DFT results

DFT (r2SCAN) run on BiLa₃O₆(213̄4) (R3̄) finished: E_surf = 0.74 J m-2
r2SCAN+rVV10 run on La₂Ba₂Se₅(001) (Cmce) finished: E_surf = 0.71 J m-2
DFT (r2SCAN) run on Sn₃KAs₃(001) (Pnma) finished: E_surf = 0.24 J m-2
DFT (r2SCAN) run on Al₂Fe₃Th(202̄1) (P6/mmm) finished: E_surf = 1.71 J m-2
DFT (r2SCAN) run on Al₉Co₃Nd₂(310) (Cmcm), nonmagnetic calculation finished: E_surf = 1.61 J m-2
DFT (r2SCAN) run on Cu₅CsS₃(111) (Pmma) finished: E_surf = 0.35 J m-2
DFT (r2SCAN) run on SrB₂S₄(010) (P2₁/c) finished: E_surf = 0.25 J m-2
DFT (r2SCAN) run on In₂CdSeS₃(110) (Imm2) finished: E_surf = 0.47 J m-2
DFT (r2SCAN) run on LaNi₄O₁₂As₃(101) (P1) finished: E_surf = 0.66 J m-2
DFT (r2SCAN) run on Bi₂AgY(112) (P4/nmm) finished: E_surf = 0.59 J m-2
DFT (r2SCAN) run on Gd2CuO4 (I4/mmm), (105) surface (remark: may be polar) finished: E_surf = 1.12 J m-2
DFT (r2SCAN) run on Al₃Hf₃C(211) (Fd3̄m) finished: E_surf = 1.94 J m-2
DFT (r2SCAN) run on Sc2Se2S (C2/m), (010) surface finished: E_surf = 0.47 J m-2
DFT (r2SCAN) run on CdAg₂GeTe₃Se(101) (P1) (remark: perhaps lowered by a distortion) finished: E_surf = 0.29 J m-2
DFT (r2SCAN) run on Au₁₆Y₁₅Sb(111) (Fm3̄m) finished: E_surf = 1.05 J m-2
DFT (r2SCAN) run on ordered BeSn₀.₅Ge₀.₅P₂(213) (I4̄) (remark: may be polar) finished: E_surf = 1.21 J m-2
DFT (r2SCAN) run on PdCa₄O₆(213̄1) (R3̄c) finished: E_surf = 1.30 J m-2
DFT (r2SCAN) run on In₅Cu₂Zr₄(311) (C2/m) finished: E_surf = 1.21 J m-2
DFT (r2SCAN) run on CaSrSi₃(131) (Cmcm) finished: E_surf = 0.59 J m-2
DFT (r2SCAN) run on Sn₂Pd₃Ca(113̄) (C2/m) finished: E_surf = 0.95 J m-2
r2SCAN+rVV10 run on BiAsTeSe₂(112̄0) (R3m) finished: E_surf = 0.52 J m-2
DFT (r2SCAN) run on CsCl-type GaRu(221) finished: E_surf = 2.15 J m-2
DFT (r2SCAN) run on IrMgSi(201) (Pnma) finished: E_surf = 1.55 J m-2
r2SCAN+rVV10 run on ordered Cd₀.₅Zn₀.₅Te(113) (P4̄m2) finished: E_surf = 0.54 J m-2